First-principles data

We ran r2SCAN meta-GGA on PdNi2MnN (P4/mmm) and found that its number of 3d electrons per manganese atom in filled states is 5.4, its band center ε_3d − EF of occupied Mn states is -2.93 eV, its number of 3d electrons per nickel atom in filled states is 8.7, its band center ε_3d − EF of occupied Ni states is -1.84 eV, its number of 4d electrons per palladium atom in filled states is 9.4 and its band center ε_4d − EF of occupied Pd states is -2.84 eV.

We ran r2SCAN meta-GGA on SnIn11Ba (C2/m) and found that its number of 5s electrons per tin atom in filled states is 1.5, its band center ε_5s − EF of occupied Sn states is -6.62 eV, its number of 5p electrons per tin atom in filled states is 2.5 and its band center ε_5p − EF of occupied Sn states is -3.03 eV.